hydroxylated (-111) surface of monoclinic HfO2 with 2.3 terminal and 2.3 bridging OH groups per nm², Ti atom (in Cl3Ti; bonded to 3 Cl, and to 2 O of the surface) of the adsorbed product of the step O-H* + TiCl4 → O-TiCl3* + HCl, coverage 0.76 per nm² by r2SCAN+rVV10 (remark: the product may have lower forms) → distance from Ti to its nearest bonded Cl neighbour 2.24 Å, maximum bond distance r_max(Ti–Cl) 2.33 Å, minimum adsorbate–substrate bond length d(Ti–O) 1.73 Å, longest Ti–O(surf) bond length 2.03 Å, height above the topmost non-hydrogen atom of the adsorbate-free surface 0.8 Å
hydroxylated α-Al2O3(0001), with 15.3 bridging OH per nm², Ti atom (bonded to 4 Cl, and to 3 O of the surface) of intact adsorbed TiCl4, coverage 0.73 per nm² by r2SCAN+rVV10 → distance from Ti to its nearest bonded Cl neighbour 2.29 Å, maximum bond distance r_max(Ti–Cl) 2.50 Å, minimum adsorbate–substrate bond length d(Ti–O) 2.13 Å, longest Ti–O(surf) bond length 2.31 Å, height above the topmost non-hydrogen atom of the adsorbate-free surface 1.7 Å
Ir(111) (clean surface), Ti atom (in Cl2Ti; bonded to 2 Cl, and to 4 Ir of the surface) of the adsorbed product of the step TiCl3* → TiCl2* + Cl* (earlier: TiCl4 dissociates at its bond to Cl), coverage 0.98 per nm² by r2SCAN+rVV10 (remark: the product may have lower forms) → distance from Ti to its nearest bonded Cl neighbour 2.22 Å, maximum bond distance r_max(Ti–Cl) 2.31 Å, minimum adsorbate–substrate bond length d(Ti–Ir) 2.40 Å, longest Ti–Ir(surf) bond length 3.20 Å, height above the topmost non-hydrogen atom of the adsorbate-free surface 2.0 Å
amorphous InGaZnO4 with a surface OH density of 6.9 nm⁻², Ti atom (in Cl3Ti; bonded to 3 Cl, and to 2 O of the surface) of the adsorbed product of the step O-H* + TiCl4 → O-TiCl3* + HCl, coverage 0.86 per nm² by r2SCAN+rVV10 (remark: one small patch, and a learned potential made the glass; the surface is metastable, as it has a lower form; the product may have lower forms) → distance from Ti to its nearest bonded Cl neighbour 2.23 Å, maximum bond distance r_max(Ti–Cl) 2.42 Å, minimum adsorbate–substrate bond length d(Ti–O) 1.72 Å, longest Ti–O(surf) bond length 2.03 Å, height above the topmost non-hydrogen atom of the adsorbate-free surface 0.4 Å